First-principles data

When the reaction O-H* + Mo(NtBu)2(NMe2)2 → O-Mo(NtBu)2(NMe2)* + HNMe2 (Mo(NtBu)2(NMe2)2 = bis(tert-butylimido)bis(dimethylamido)molybdenum) at a full inhibitor layer of bis(dimethylamino)dimethylsilane (bound by SiMe2(NMe2)2 + H* → SiC4H12N* + C2H7N; 2.1 per nm²) on amorphous SiO₂ surface with an OH density of 4.1 nm⁻² (surface cell area 1.45 nm², p = 10 Pa) is calculated with transition-state theory on ωB97M-V//r2SCAN+rVV10 (remark: not checked against measurements; from a constrained structure, not a true saddle; one patch of a glass that a learned potential made; the slab has a lower form; with estimated vibrations), the common logarithm of the net per-site reaction rate in s⁻¹ at 150 °C, competition from other reactions ignored is -6.5, the common logarithm of the net per-site reaction rate in s⁻¹ at 250 °C, competition from other reactions ignored is -6.8 and the common logarithm of the net per-site reaction rate in s⁻¹ at 350 °C, competition from other reactions ignored is -7.0.